First-principles data

crystal	space group	system	method	remark	result	expt.
LiNiO₆I	No. 149	-	TASK	doubtful	hole mass (harmonic mean over directions) 3.033 m_e	-
r-boron nitride	-	applied [11̄00]–[112̄0] shear of +3%	SCAN	doubtful	hole mass (harmonic mean over directions) 0.924 m_e	-
CsKTeSe	No. 156	[112̄0] axis strained uniaxially by +2.4%	SCAN	-	hole mass (harmonic mean over directions) 1.827 m_e	-
FeC₄O₄	No. 72	[100] axis strained uniaxially by -2%	rev-vdW-DF2	-	hole mass (harmonic mean over directions) 2.426 m_e; energy relative to the unstrained cell 0.679 meV/atom; uniaxial stress, positive in tension -0.508 GPa	-
SrSn2Te3	Immm	-	DFT (LDA)	-	hole mass (harmonic mean over directions) 0.112 m_e; shear modulus (Hill average) 24.35 GPa; Young's modulus (Hill average) 62.42 GPa; Poisson's ratio (Hill average) 0.282; longitudinal speed of sound in a polycrystal 3.641 km/s	-
wurtzite-stannite MgCu₂SiS₄	-	+0.5% (001) biaxial strain	DFT-r2SCAN	-	hole mass (harmonic mean over directions) 0.928 m_e	-
Sc₂GeO₅	No. 15	[010] axis strained uniaxially by -2%	DFT-r2SCAN	doubtful	hole mass (harmonic mean over directions) 2.955 m_e	-
Sr3V2O8	R-3m	+0.75% uniaxial strain along [1-100]	DFT-PBEsol	doubtful	hole mass (harmonic mean over directions) 2.086 m_e	-
InGeS₃	No. 12	-	mBJ	doubtful	hole mass (harmonic mean over directions) 1.161 m_e	-
PtS2Cl6	P-1	at 2 GPa	r2SCAN+D3(BJ)	doubtful	hole mass (harmonic mean over directions) 2.171 m_e	-
KSnP	No. 186	-	WC	-	hole mass (harmonic mean over directions) 0.399 m_e	-
C₁₆H₄I₄N₄	No. 2	-	rVV10	doubtful	hole mass (harmonic mean over directions) 0.970 m_e	-
C₄H₆N₆O₃	No. 15	3 GPa	r2SCAN+D3(BJ)	doubtful	hole mass (harmonic mean over directions) 3.289 m_e	-
MgPbP₂	No. 122	ε = +2.4% along [001], all other strain components zero	DFT-PBEsol	-	hole mass (harmonic mean over directions) 0.125 m_e; median energy of the optical transitions 2.365 eV; energy relative to the unstrained cell 3.333 meV/atom; uniaxial stress, positive in tension 1.715 GPa	-
sulphur	No. 154	-	TASK	-	hole mass (harmonic mean over directions) 1.613 m_e	-
AgH4C2N3S2	P21/c	-	DFT (LDA)	-	hole mass (harmonic mean over directions) 0.963 m_e	-
NaLiCa₂I₆	No. 146	-	DFT-PBEsol	-	hole mass (harmonic mean over directions) 0.734 m_e	-
open-framework silicon (Si24)	-	-	GLLB-SC	-	hole mass (harmonic mean over directions) 0.317 m_e	Si (phase not stated): hole mass 0.16 m_e (smallest effective mass)
K₄Na₂SbBi	No. 187	-	mTASK	-	hole mass (harmonic mean over directions) 0.975 m_e	-
C₄H₁₀Br₂CuN₁₀	No. 2	4 GPa	HSE06+D3(BJ)	-	hole mass (harmonic mean over directions) 2.092 m_e; largest spin moment on one atom 0.670 μB	-
BaSrGe₄O₆	No. 38	-	DFT-r2SCAN	-	hole mass (harmonic mean over directions) 0.490 m_e	-
Ta₂Pt₂AlIn	No. 115	-	MS1	doubtful	hole mass (harmonic mean over directions) 0.243 m_e	-
Ba₂SeH₂	No. 139	-	DFT-PBEsol	-	hole mass (harmonic mean over directions) 1.449 m_e; shear modulus (Hill average) 18.49 GPa; Young's modulus (Hill average) 47.71 GPa; elastic constant C11 80.18 GPa; elastic constant C12 15.13 GPa	-
wurtzite cadmium telluride	-	applied [112̄0]–[11̄00] shear of +3.6%	DFT (LDA)	-	hole mass (harmonic mean over directions) 0.159 m_e; energy relative to the unstrained cell 1.768 meV/atom; shear stress 0.469 GPa	unstrained CdTe (zincblende, F-43m): hole mass 0.66 m_e
C₆H₆N₄O₂	No. 2	+1% (100) biaxial strain	HISS	doubtful	hole mass (harmonic mean over directions) 4.872 m_e	-
PbZn₃Se₃Te	No. 44	-	DFT-r2SCAN	doubtful	hole mass (harmonic mean over directions) 0.657 m_e	-
MgZn₃SeTe₃	No. 156	-	AK13	-	hole mass (harmonic mean over directions) 0.419 m_e	-
BePbN2	I-42d	-	GLLB-SC	-	hole mass (harmonic mean over directions) 0.266 m_e	-
Al₅PAs₃Sb	No. 44	in the Ga₅PAs₃Sb lattice	DFT-r2SCAN	doubtful	hole mass (harmonic mean over directions) 0.301 m_e	-
α-cristobalite germanium oxide	No. 92	-	DFT-PBEsol	-	hole mass (harmonic mean over directions) 2.706 m_e	-
Cu₂ZnTiS₂Se₂	No. 1	-	DFT-PBEsol	doubtful	hole mass (harmonic mean over directions) 0.700 m_e	-
caesium niobate	No. 99	-	SCAN+rVV10	doubtful	hole mass (harmonic mean over directions) 1.573 m_e	-